La2Si2O7 with an amorphous structure, reaction Si-O + H2 → Si-H + H-O of one molecule with one Si-O bond, at one 1.64 Å bond selected for low product energy, attacked Si coordinated by 4 O, leaving O by 1 Si and 2 La, its other bonds at 96° and 108° to the breaking bond by r2SCAN+rVV10 (remark: this method missed its lab check on reaction energies; a learned potential made the glass; other bonds change too; the search is unsure in glasses with a metal) -> Gibbs free energy of reaction at 25 °C with each gas at 1 bar 0.88 eV, Gibbs free energy of reaction at 400 °C with each gas at 1 bar 1.33 eV, Gibbs free energy of reaction at 900 °C with each gas at 1 bar 1.93 eV